{"formula": "reaction IrF2(NH2)(g) + e⁻ → IrF(NH2)⁺(g) + F(g) + 2e⁻", "xc": "PBE0-D3(BJ)//ωB97X-D3(BJ)", "remark": "not checked against measurements", "thermochemical threshold E_th(0 K) [eV]": 12.76}
{"formula": "zincite (zinc oxide)", "case": "substitutional nickel on the zinc site, ground-state structure at each charge state q", "xc": "r2SCAN", "remark": "not checked against measurements", "minimum principal component of the elastic dipole tensor, charge state +1, Fermi level at the valence band maximum (positive for expansion) [eV]": 0.0, "middle eigenvalue of the elastic dipole tensor, charge state +1, E_F at the valence band maximum (positive for lattice expansion) [eV]": 0.7, "elastic dipole tensor, max. principal value (q = +1, E_F at VBM, > 0 for expansion) [eV]": 0.7}
{"formula": "HfO2 (polar orthorhombic, No. 29) doped with La and Ta on 3.12% and 3.12% of the cation sites respectively", "case": "σ = 0, single SQS configuration, Hf30LaTaO64", "xc": "LDA", "remark": "not checked against measurements", "ε_∞ (mean)": 5.19}
{"formula": "Ga-substitutional Zn in freestanding ML GaTe", "xc": "HSE06", "remark": "not checked against measurements", "formation energy when neutral (from hcp Zn and solid Ga) [eV]": 0.81}
{"formula": "unsupported 6-cation-layer ZrO2 (001) slab cleaved from the monoclinic P21/c phase", "case": "clean surface, 2×1 supercell", "xc": "PBEsol on r2SCAN+rVV10 geometries", "remark": "not checked against measurements", "surface formation energy (mean of both faces) [J m-2]": 1.49, "total energy relative to the bulk m-phase (P21/c) [meV per cation]": 416.9, "magnitude of the vacuum potential step across the slab [eV]": 0.00}
{"formula": "bare copper(111)", "case": "reaction [C2H5O]* + Hf(NMe2)4 → NMe2* + [C2H5O]Hf(NMe2)3 (Hf(NMe2)4 = tetrakis(dimethylamido)hafnium) at a full inhibitor layer of ethanol (bound by EtOH → C2H5O* + ½ H2; 4.7 per nm²), at a gas pressure of 10 Pa, in a 1.48 nm² simulation cell", "xc": "transition-state theory on optB88-vdW//r2SCAN+rVV10", "remark": "not checked against measurements; from a constrained structure, not a true saddle; with estimated vibrations", "Arrhenius activation energy of the reaction from the adsorbed state at 250 °C [eV]": 0.58, "lg(k/s⁻¹) for the reaction starting from the adsorbed state, 250 °C": 4.3, "log10 of the reactive sticking coefficient at 250 °C": -7.9}
{"formula": "gaseous Al(acac)3", "case": "from the crystal with space group P21/c, 4 formula units per primitive cell", "xc": "rev-vdW-DF2", "total dipole moment [D]": 0.03, "lowest harmonic frequency ω_min [cm-1]": 8, "d_avg(Al–O) [Å]": 1.895}
{"formula": "Mg-doped rocksalt GaN with 6.25% cation substitution and charge-compensating vacancies on 2.08% of the nitrogen sites", "case": "σ = 0, single SQS configuration, Ga45Mg3N47", "xc": "HSE06 on r2SCAN+rVV10 geometries", "remark": "not checked against measurements", "ΔE_v relative to wurtzite (anion alignment) [eV]": 0.18, "conduction band minimum relative to that of the wurtzite phase, anion-aligned [eV]": 0.01}
{"formula": "YAG (YAG)", "case": "substitutional phosphorus on the oxygen site", "xc": "r2SCAN", "shortest P–Al separation, defect charge 0 [Å]": 2.15, "phosphorus displacement from the lattice site in the 0 charge state [Å]": 0.37, "shortest P–Al separation, defect charge -1 [Å]": 2.11, "phosphorus displacement from the lattice site in the -1 charge state [Å]": 0.34}
{"formula": "N on O's site in amorphous In-Ga-Zn oxide (In:Ga:Zn = 2:1:1)", "case": "mean over sites", "xc": "HSE06 (relaxed in HSE06)", "remark": "a learned potential made the glass; not checked against measurements, and a related check on crystals missed", "correlation energy U [eV]": -0.09}
{"formula": "reaction in which ClO⁻ in water oxidizes the silicon–silicon bond of the Si model cluster SiH2(SiH3)-SiH3", "case": "stepwise oxidation mechanism, 3 additional explicit waters, etchant concentration 1 mol/L", "xc": "LC-ωPBE-D3(BJ)/SMD//B3LYP-D4", "remark": "this method missed its lab check", "Gibbs energy of activation at 25 °C taken as the largest increase from the reactants or any preceding minimum [kJ mol⁻¹]": 81.4, "base-10 logarithm of the per-bond Eyring rate in s⁻¹ at 25 °C and an etchant concentration of 1 mol L⁻¹": -1.5}
{"formula": "a-GaZnO (Ga:Zn = 2:1)", "case": "H atom (neighbours Ga at 1.79 Å (which has 4 O), Ga at 1.79 Å (4 O); nearest O at 2.49 and 2.50 Å) at an O vacancy holding one H (charge +1; as H on metal; the missing O was bonded to 3 Ga; nearest metals Ga at 1.8 Å, Ga at 2.0 Å, Ga at 2.3 Å, Zn at 3.2 Å and Ga at 3.3 Å)", "xc": "LAK on r2SCAN geometries", "remark": "such values missed their lab check, which had only other elements; a learned potential made the glass", "C_Q (e²qQ/h) of ²H [MHz]": 0.055, "asymmetry parameter η of the electric field gradient tensor": 0.27}
{"formula": "Al(C2H5)3Br* + TiBr3* ⟶ Al(C2H5)2Br* + Ti(C2H5)Br3* step at the Al-terminated γ-TiAl (110) slab", "xc": "RPBE//rev-vdW-DF2", "remark": "may include the slab's own magnetism", "activation energy E_a (reference: reactants adsorbed separately) [eV]": 0.67}
{"formula": "gaseous GeH2F2", "case": "name: difluorogermane", "xc": "CCSD(T)//ωB97X-D3(BJ)", "vertical ionization energy [eV]": 13.09}
{"formula": "wurtzite AlN with Yb on 33.3% of the cation sites", "case": "stress-free, one quasi-random Al32Yb16N48 cell, uniform polarization reversal through the layered hexagonal structure", "xc": "r2SCAN+rVV10", "remark": "4f levels left out", "V‡ per cation site [Å3]": 23.62, "c/a at the transition state": 1.284, "calculated band gap (at the transition state) [eV]": 1.95}
{"formula": "bare Cu(111) versus amorphous HfO2 with 6.7 OH per nm²", "case": "initial uptake of methoxo(methyl)bis(methylcyclopentadienyl)hafnium after the inhibitor pyridine (100 Pa; a layer with a one-molecule gap in each cell wherever it stays), precursor at 10 Pa", "xc": "transition-state theory on optB88-vdW//r2SCAN+rVV10 (no better than guessing on published processes)", "remark": "r2SCAN+rVV10 missed its lab check on sticking probabilities; first steps on ideal surfaces, not a film's selectivity; one patch of a glass that a learned potential made; the limits are for a further step that takes 1 s or no time; this approach missed its lab check on selectivity; uptake on Cu(111) may be too low; uptake on HfO2 may be too low", "lower limit of the common logarithm of the Cu(111)-to-HfO2 uptake-rate ratio at 150 °C": -10.3, "lower limit of the common logarithm of the Cu(111)-to-HfO2 uptake-rate ratio at 250 °C": -9.7, "lower limit of the common logarithm of the Cu(111)-to-HfO2 uptake-rate ratio at 350 °C": -6.5, "upper bound on log10 of the uptake-rate ratio, Cu(111) to HfO2, at 150 °C": -1.0, "upper bound on log10 of the uptake-rate ratio, Cu(111) to HfO2, at 250 °C": -0.9, "upper bound on log10 of the uptake-rate ratio, Cu(111) to HfO2, at 350 °C": -0.9}